Nb6Ta5Ti [Immm] by PBEsol -> density of states within about 0.4 eV of the Fermi energy 1.447 states/eV per atom
Sc3Ru2In3 [P-62m] by vdW-DF-cx -> density of states within about 0.4 eV of the Fermi energy 0.706 states/eV per atom
Ta3Sn [Pm-3n] by r²SCAN -> density of states within about 0.4 eV of the Fermi energy 0.917 states/eV per atom
Hf2NbWC4 [P-1], Mo substituting for Nb, 1 in 4 by HSE06 -> density of states within about 0.4 eV of the Fermi energy 0.224 states/eV per atom
Ba2Mg17 [R-3m] by LDA -> density of states within about 0.4 eV of the Fermi energy 0.528 states/eV per atom
AuInSn [P63mc], neutral vacant indium site (Va_In), 24 atoms per supercell by r2SCAN+SOC -> density of states within about 0.4 eV of the Fermi energy 0.393 states/eV per atom
FeCoHfSi2 [I-4m2], Mn substituting for Co, 1 in 5 by r²SCAN -> density of states within about 0.4 eV of the Fermi energy 0.465 states/eV per atom, spin polarization around the Fermi energy -6.51 %, M_tot per cell 2.857 Bohr magnetons, maximum local spin moment 2.643 Bohr magnetons
FeAuZn [P4/nmm] by AM05 -> density of states within about 0.4 eV of the Fermi energy 0.583 states/eV per atom, spin polarization around the Fermi energy -37.36 %, maximum local spin moment 2.447 Bohr magnetons
TiMo3S5Se3 [Cm], neutral selenium-on-sulfur antisite defect (Se_S) (site 2 of 5), 24 atoms per supercell by LDA -> density of states within about 0.4 eV of the Fermi energy 0.322 states/eV per atom
Ta5Ga2C3 [R-3m], Cl substituting for C (site 2 of 2), 16.7% Cl by vdW-DF2 -> density of states within about 0.4 eV of the Fermi energy 0.379 states/eV per atom
Mg2La3In4 [C2/m], neutral vacant lanthanum site (Va_La) (site 2 of 2), 36 atoms per supercell by PBEsol -> density of states within about 0.4 eV of the Fermi energy 0.690 states/eV per atom
SrMgAg5 [I-4m2], neutral native strontium interstitial (Sr_i), 28 atoms per supercell by HSE06 -> density of states within about 0.4 eV of the Fermi energy 0.285 states/eV per atom
Ag5Al7 [Cmmm], Sn substituting for Al (next to 7 Ag and 5 Al), 14.3% Sn by r²SCAN -> density of states within about 0.4 eV of the Fermi energy 0.279 states/eV per atom
W3ReS7Se [P3m1] by HISS -> density of states within about 0.4 eV of the Fermi energy 0.158 states/eV per atom
Ta3Pd7Au2 [I4/mmm], tungsten replacing tantalum (W_Ta) (next to 12 Pd), 1 of 6 replaced by r2SCAN+SOC -> density of states within about 0.4 eV of the Fermi energy 0.514 states/eV per atom
Pd25Ge9 [P-3], Au substituting for Pd (next to 3 Ge and 9 Pd), 1 in 25 by HSE06 -> density of states within about 0.4 eV of the Fermi energy 0.325 states/eV per atom
Ta2Mo9 [P-1] by BEEF-vdW -> density of states within about 0.4 eV of the Fermi energy 0.525 states/eV per atom
Pt2In3 [P-3m1], Hf substituting for In (11-fold site), 16.7% Hf by r2SCAN+rVV10 -> density of states within about 0.4 eV of the Fermi energy 0.266 states/eV per atom
NiAl4 [I4/mmm], neutral Ni vacancy, 45-atom cell by r2SCAN+rVV10 (remark: doubtful) -> density of states within about 0.4 eV of the Fermi energy 0.362 states/eV per atom
Mo3Se3I [R-3], neutral vacant molybdenum site (Va_Mo), 28 atoms per supercell by BEEF-vdW -> density of states within about 0.4 eV of the Fermi energy 0.457 states/eV per atom
Zr2Al2Si2C5 [R-3m] by PBEsol -> density of states within about 0.4 eV of the Fermi energy 0.142 states/eV per atom
ordered TiFe2Al0.5Ga0.5 [Pmma] by optB86b-vdW -> density of states within about 0.4 eV of the Fermi energy 0.997 states/eV per atom, spin polarization around the Fermi energy -30.11 %, maximum local spin moment 0.701 Bohr magnetons
B2CV6 [R-3] by SCAN -> density of states within about 0.4 eV of the Fermi energy 0.712 states/eV per atom
Pd2AuBi [Fm-3m], Pb substituting for Bi, 1 in 8 by HSE06 -> density of states within about 0.4 eV of the Fermi energy 0.251 states/eV per atom
VCrMnSi [F-43m] by LDA -> density of states within about 0.4 eV of the Fermi energy 1.079 states/eV per atom, spin polarization around the Fermi energy -5.86 %, maximum local spin moment 0.295 Bohr magnetons
Ti3MoSi4 [Cmc21] by PBEsol -> density of states within about 0.4 eV of the Fermi energy 0.589 states/eV per atom
ZrNbN2 [P63mc], neutral Zr-on-Nb antisite, 32-atom cell by vdW-DF2 -> density of states within about 0.4 eV of the Fermi energy 0.413 states/eV per atom
Ti3TaC2 [P63/mmc], neutral tantalum-on-titanium antisite defect (Ta_Ti) (6-fold site), 48 atoms per supercell by r²SCAN -> density of states within about 0.4 eV of the Fermi energy 0.580 states/eV per atom
Ag3Al5 [P2/m], neutral aluminum-on-silver antisite defect (Al_Ag) (next to 5 Ag and 7 Al), 32 atoms per supercell by r²SCAN -> density of states within about 0.4 eV of the Fermi energy 0.291 states/eV per atom
TiCuAl [Amm2], neutral Ti vacancy (next to 5 Al, 7 Cu and 4 Ti), 36-atom cell by LDA -> density of states within about 0.4 eV of the Fermi energy 0.923 states/eV per atom, spin polarization around the Fermi energy -1.44 %, M_tot per cell 6.357 Bohr magnetons, maximum local spin moment 0.842 Bohr magnetons
Y2ScZn [P4mm], zirconium replacing yttrium (Zr_Y) (next to 1 Sc, 8 Y and 4 Zn), 1 of 16 replaced by vdW-DF2 -> density of states within about 0.4 eV of the Fermi energy 1.333 states/eV per atom
famatinite Cu3SbS4, nitrogen replacing sulfur (N_S), N doping level: 6.25% by PBEsol+D3(BJ) -> density of states within about 0.4 eV of the Fermi energy 0.365 states/eV per atom